compound  symmetry  method  result
BaAu2O2  I41/amd  r2SCAN  distance between the nearest gold and oxygen atoms 2.03 Å; distance between the nearest barium and oxygen atoms 2.61 Å
AlCuGaIr  Cmme  r2SCAN  Cu–Cu nearest-neighbor distance 2.52 Å; Ga–Ga nearest-neighbor distance 2.52 Å; distance between the nearest iridium and aluminum atoms 2.53 Å
Ba2LaS4Sr  P2/m  r²SCAN+rVV10  distance between the nearest lanthanum and sulfur atoms 2.95 Å; distance between the nearest strontium and sulfur atoms 3.00 Å; distance between the nearest barium and sulfur atoms 3.14 Å
CrO4W  Cmmm  r²SCAN+U  distance between the nearest tungsten and oxygen atoms 1.91 Å; distance between the nearest chromium and oxygen atoms 1.98 Å
BiLaTe  P4/nmm  r²SCAN+rVV10  Bi–Bi nearest-neighbor distance 3.17 Å; distance between the nearest lanthanum and tellurium atoms 3.28 Å
Ac2HN3Ti  Immm  r2SCAN  distance between the nearest titanium and hydrogen atoms 1.92 Å; distance between the nearest titanium and nitrogen atoms 2.03 Å; distance between the nearest actinium and nitrogen atoms 2.66 Å
FeRhTi2  Fm-3m  r2SCAN  distance between the nearest titanium and iron atoms 2.64 Å; distance between the nearest titanium and rhodium atoms 2.64 Å
Sr3Ge2As4  P21/c  r²SCAN+rVV10  distance between the nearest germanium and arsenic atoms 2.41 Å; distance between the nearest strontium and arsenic atoms 3.10 Å
IrNiScTi  F-43m  r2SCAN  distance between the nearest scandium and iridium atoms 2.70 Å; distance between the nearest scandium and nickel atoms 2.70 Å; distance between the nearest titanium and nickel atoms 2.70 Å
Mn2Na3ScSe6  C2/m  r2SCAN  distance between the nearest manganese and selenium atoms 2.63 Å; distance between the nearest scandium and selenium atoms 2.70 Å; distance between the nearest sodium and selenium atoms 2.93 Å
IrRu5W2  Amm2  r2SCAN  Ru–Ru nearest-neighbor distance 2.67 Å; distance between the nearest tungsten and ruthenium atoms 2.68 Å; distance between the nearest ruthenium and iridium atoms 2.69 Å
Ba2CuN2Ni2  Cmce  r2SCAN  distance between the nearest nickel and nitrogen atoms 1.78 Å; distance between the nearest copper and nitrogen atoms 1.90 Å; distance between the nearest barium and nitrogen atoms 2.83 Å